Computed values

Task: estimate the r2SCAN+rVV10 result for the etch step *AuBr + *Br → AuBr2(g) (the Au is an adatom, and takes Br from the terrace) on Au(111) with a terrace Br coverage of 3.4 nm⁻² (1.16 nm² cell).
Answer: r(Au-Br) at the TS, bond formed 3.00 angstrom, Au-Br separation at the saddle point (bond broken in the reaction) 2.98 angstrom and ν_imag of the transition state (lower bound) 39 cm^-1

Q: What does HSE06-D3(BJ)//r2SCAN+rVV10 give for the etch step *HfF5 + *O + HF(g) + HF(g) → *HfF5-F + *O-H + HF(g) (HF splitting its H-F bond over HfF5 and O, with a second HF as the proton's relay) on a-HfO2 surface, F surface density 6.7 nm⁻² (at a site where one Hf atom starts bonded to F at 1.89, F at 2.06, F at 2.09, F at 2.15, F at 2.16, O at 1.96 Å, 1.19 nm² cell) (remark: not checked against measurements; a better way to the gas may need less; one patch of a glass that a learned potential made; one site of one small amorphous model; the barrier may be largely the molecule's release from another site; the surface is metastable, as it has a lower form)?
A: The largest cumulative energy rise from any state to a later one on the reaction and desorption pathway is 0.96 eV.

Task: estimate the PBE0-D3(BJ)//ωB97X-D3(BJ) result for the gas-phase dissociative ionization e⁻ + GeHEt2 → GeHEt + C2H5⁺ + 2 e⁻ (remark: not checked against measurements).
Answer: thermochemical onset at 0 K 10.16 eV

Q: What does optB86b-vdW give for a parallel heterobilayer of SnSe2 on ZrSe2 with AbC AbC stacking (sites lettered from the bottom, anions in capitals, strained to a common lattice) (remark: not checked against measurements)?
A: The valence band edge referenced to the upper vacuum level is -5.830 eV and the EC − E_vac,top is -5.455 eV.

Task: estimate the r2SCAN on r2SCAN+rVV10 geometries result for a Si atom (in C6H15O3Si; bonded to 3 O, and to O of the surface) of the adsorbed product of the step O-H* + Si(OEt)4 → O-Si(OEt)3* + EtOH on a-InGaZnO4 with OH coverage of 6.9 nm⁻² (coverage 0.86 per nm²) (remark: one small patch, and a learned potential made the glass; the surface is metastable, as it has a lower form; the product may have lower forms).
Answer: ground-state partial charge on Si from Bader analysis 3.19 e, QTAIM charge of Si in the presence of the core hole, including the hole's charge 3.42 e and increase in the adsorbate's Bader electron population with the core hole (an overestimate of the charge transfer) 0.25

Q: What does r2SCAN+rVV10 give for Al(OMe)3 adsorbed on α-cristobalite SiO2(101) with 4.9 single silanols per nm² (coverage 0.61 per nm², intact)?
A: The min. d(Al–O), adsorbate Al to surface O is 1.93 angstrom, the shortest donor-H-to-acceptor distance in O-H···O hydrogen bonds from the surface is 1.55 angstrom, the maximum change in Al–O bond length upon adsorption is 0.050 angstrom and the maximum change in C–O bond length upon adsorption is 0.013 angstrom.

Task: estimate the r2SCAN+rVV10 result for the reaction BH3(g) → BH2* + H* (dissociative adsorption) at the two atoms of one dimer (bare Si and bare Si) on otherwise Cl-passivated Si(001)-2×1 surface (2.36 nm² cell).
Answer: difference in zero-point energy between the product and the separated reactants (product minus reactants) 0.07 eV

Q: What does PBEsol ΔSCF on r2SCAN+rVV10 geometries give for a surface Ti atom (bonded to 5 Si, and to Cl of the adsorbate; 0.1 Å above the adsorbate-free surface's top heavy atom) beside adsorbed atomic Cl on clean C54 TiSi2(001) surface (coverage 0.64 per nm²) (remark: its lab check passed, but had no case like this; the thin slab distorts; the surface is metastable, as it has a lower form; includes a rearrangement of the slab; a bond of the surface opens)?
A: The EB(Ti 2p3/2) − EB(substrate Ti 2p3/2) is 0.73 eV.

Task: estimate the LAK on r2SCAN geometries result for a Ga atom (neighbours O at 1.86, 1.87 and 1.88 Å; H at 1.56 Å; nearest metal In at 3.07 Å; 1.56 Å from the defect) at an O vacancy holding two H (charge 0; as two H on metals; the missing O was bonded to 2 In and 2 Ga; nearest metals Ga at 1.7 Å, Ga at 2.2 Å, In at 2.4 Å, In at 2.4 Å and Zn at 3.6 Å) in amorphous oxide with a metal composition of In:Ga:Zn = 4:2:3 (remark: such values missed their lab check; a learned potential made the glass; the sign means little, as η is near 1).
Answer: nuclear quadrupole coupling constant C_Q of ⁷¹Ga -19.1 MHz and electric field gradient asymmetry parameter 0.97

Q: What does harmonic transition-state theory on r2SCAN+rVV10//rev-vdW-DF2 give for the reaction CH3C(O)O* + O* → CH2C(O)O* + OH* on Cu(111) (remark: the same calculation in rev-vdW-DF2 missed its lab check on barriers; no saddle was found on the path)?
A: The log10 of the forward rate constant in s⁻¹ at 200 °C, per site at unit coverages is 2.5, the log10 of the forward rate constant in s⁻¹ at 300 °C, per site at unit coverages is 4.4, the log10 of the forward rate constant in s⁻¹ at 400 °C, per site at unit coverages is 5.8 and the 300 °C reverse rate constant per site at unit coverages, log10(k/s⁻¹) is 8.4.

Task: estimate the r2SCAN + T-matrix and Boltzmann transport result for Fe in an interstitial position in alpha-alumina (charge +2, no free-carrier scattering, 1e20 defects/cm³) (remark: this method missed its lab check on dopants that give free carriers; the defect's scattering is probably a little low).
Answer: average inverse phonon lifetime due to defects at 2 THz 1.1 ns⁻¹, average inverse phonon lifetime due to defects at 3 THz 5.6 ns⁻¹, average inverse phonon lifetime due to defects at 4 THz 19 ns⁻¹, average inverse phonon lifetime due to defects at 6 THz 150 ns⁻¹, average inverse phonon lifetime due to defects at 8 THz 200 ns⁻¹ and average inverse phonon lifetime due to defects at 12 THz 190 ns⁻¹

Task: estimate the transition-state theory on ωB97M-V//r2SCAN+rVV10 result for the reaction N-H* + GaMe3 → N-GaMe2* + CH4 (first ligand exchange) on GaN(10-10), outermost Ga atoms each bonded to one NH2, outermost N atoms each bonded to one H (0.99 nm² cell) (remark: r2SCAN+rVV10 missed its lab check on barriers; a higher saddle may lie on the way).
Answer: log10 of the rate coefficient in s⁻¹ for crossing the barrier out of the adsorbed state at 100 °C -7.7, log10 of the rate coefficient in s⁻¹ for crossing the barrier out of the adsorbed state at 200 °C -3.4, log10 of the rate coefficient in s⁻¹ for crossing the barrier out of the adsorbed state at 300 °C -0.6 and log10 of the rate coefficient in s⁻¹ for crossing the barrier out of the adsorbed state at 400 °C 1.4

Q: What does r2SCAN ΔSCF on r2SCAN+rVV10 geometries give for a surface W atom (bonded to H and 10 W, and to C and Si of the adsorbate; 0.1 Å above the adsorbate-free surface's top heavy atom; one of 2 alike) beside the adsorbed product of the step SiMe3(NMe2) → SiMe3* + NMe2* on bare W(110) (coverage 0.88 per nm²) (remark: its lab check passed, but had no case like this; the product may have lower forms)?
A: The W 4f7/2 core-electron binding energy (CEBE) from EF on a scale anchored to one measured line is 31.32 eV, the EB(W 4f7/2) − EB(substrate W 4f7/2) is -0.07 eV, the initial-state contribution to the substrate-referenced tungsten 4f7/2 binding-energy shift is 0.08 eV and the final-state component of the W 4f7/2 CLS (referenced to the substrate line) is -0.15 eV.

Task: estimate the harmonic transition-state theory on optB88-vdW//rev-vdW-DF2 result for *CH3C(O)N → *CH3CO + *N over Co(0001) (remark: the same calculation in rev-vdW-DF2 missed its lab check on barriers).
Answer: decadic logarithm of the forward rate coefficient in s⁻¹ at 200 °C 4.0, decadic logarithm of the forward rate coefficient in s⁻¹ at 300 °C 5.4, decadic logarithm of the forward rate coefficient in s⁻¹ at 400 °C 6.4 and 300 °C reverse rate constant per site at unit coverages, log10(k/s⁻¹) 7.3

Task: estimate the ωB97M-V/SMD//B3LYP-D4 result for the second transition state in the aqueous oxidation of the Si-Ge bond of Si(GeH3)3-GeH3 (a cluster model of SiGe) by H2O2 (3 further explicit waters, etchant at 1 mol/L, multistep oxidation; at this point: Ge-O forms, Si-Ge breaks and O-O breaks).
Answer: Si(central)–Ge(leaving) Wiberg index 0.81, IAO charge on the central Si atom 0.35 e and IAO charge on the leaving Ge 0.21 e

Task: estimate the r2SCAN on HSE06 geometries result for a defect pair of a Ge vacancy and O in an interstitial position in Ge (germanium) (at the measured lattice, charge -1, spin 1/2, about Cs symmetry, nucleus: Ge with 3 Ge at 2.46 to 2.55 Å, with the most spin) (remark: probably depends on the cell's size; sensitive to the k-mesh).
Answer: Voronoi spin population of the atom 0.185 electrons

Task: estimate the r2SCAN + T-matrix and Boltzmann transport result for Mg replacing Zn in ZnO (zinc oxide) (neutral, 1e20 defects/cm³) (remark: this method missed its lab check).
Answer: avg. phonon-defect scattering rate (ΔIFC only, f = 1.5 THz) 0.081 ns⁻¹, avg. phonon-defect scattering rate (ΔIFC only, f = 2 THz) 0.25 ns⁻¹, avg. phonon-defect scattering rate (ΔIFC only, f = 3 THz) 3.7 ns⁻¹ and avg. phonon-defect scattering rate (ΔIFC only, f = 4 THz) 8.7 ns⁻¹

Q: What does r2SCAN+rVV10//rev-vdW-DF2 give for acetylacetonate transfer from adsorbed Zn(acac) to the Ru(0001) surface to leave a bare Zn adatom (acac: acetylacetonate) (remark: the same calculation in rev-vdW-DF2 missed its lab check; the saddle has no imaginary mode on a rigid slab)?
A: The Ea from the adsorbed reactant is 0.39 eV.

Q: What does ωB97M-V//ωB97X-D3(BJ) give for dissociative electron attachment to gas-phase Si(GeH3)F3 yielding Si(GeH3)F2⁻ + F (remark: not checked against measurements)?
A: The thermochemical onset at 0 K is 4.59 eV.

Q: What does RPBE give for hexagonal tantalum disilicide (remark: not checked against measurements)?
A: The λ is 0.396, the transport electron-phonon coupling constant λtr along a is 0.396, the transport electron-phonon coupling constant λtr along c is 0.351 and the ωln (log-averaged phonon frequency) is 21.8 meV.

Task: estimate the r2SCAN+rVV10 result for the reaction ZrCl3* + F* → ZrFCl3(g) at the added Zr atom (originally bonded to 6 F) on β-ZrF4(100) bearing one additional ZrF4 unit (1.54 nm² cell) (remark: not checked against measurements).
Answer: desorption energy of the volatile etch product 1.78 eV

Task: estimate the transition-state theory on ωB97M-V//r2SCAN+rVV10 (no better than guessing on published processes) result for the initial uptake of HfI4 with no inhibitor on H-terminated Si(100)-(2×1) (one H per dimer atom) vs. a-SiO2 (4.1 OH/nm²) (precursor at 10 Pa) (remark: r2SCAN+rVV10 missed its lab check on sticking probabilities; first steps on ideal surfaces, not a film's selectivity; one patch of a glass that a learned potential made; the limits are for a further step that takes 1 s or no time; the reference surface relaxed to a lower form; the slab has a lower form; this approach missed its lab check on selectivity).
Answer: lower limit of log₁₀[r_uptake(H-terminated Si)/r_uptake(SiO2)] at 150 °C -19.3, lower limit of log₁₀[r_uptake(H-terminated Si)/r_uptake(SiO2)] at 250 °C -16.7, lower limit of log₁₀[r_uptake(H-terminated Si)/r_uptake(SiO2)] at 350 °C -14.8, upper limit of the log10 uptake rate ratio, H-terminated Si vs. SiO2, at 150 °C -11.4, upper limit of the log10 uptake rate ratio, H-terminated Si vs. SiO2, at 250 °C -10.3 and upper limit of the log10 uptake rate ratio, H-terminated Si vs. SiO2, at 350 °C -9.5

Task: estimate the r2SCAN+rVV10 result for P42/nmc ZrO2 containing 6.25 cation% La, 3.12 cation% Ce and compensating vacancies on 1.56% of O sites (stress-free, one quasi-random Zr29La2CeO63 cell).
Answer: average Bader charge of La 2.15 e, average Bader charge of Zr 2.69 e, average Bader charge of Ce 2.42 e and average Bader charge of O -1.35 e

Q: What does LAK ΔSCF on r2SCAN geometries give for an In atom (with a share of the trapped electrons; neighbours O at 2.20, 2.21, 2.24, 2.40 and 2.54 Å; nearest metal Ga at 2.70 Å; 1.65 Å from the defect) at an O vacancy (charge 0; the missing O was bonded to 1 In and 2 Ga; nearest metals Ga at 1.6 Å, In at 1.6 Å, Ga at 2.7 Å, Ga at 3.0 Å and In at 3.2 Å) in amorphous In-Ga oxide (In:Ga = 1:1) (remark: not checked against measurements; a learned potential made the glass)?
A: The indium 3d core-level binding energy minus its mean value in the film without defects is -0.42 eV.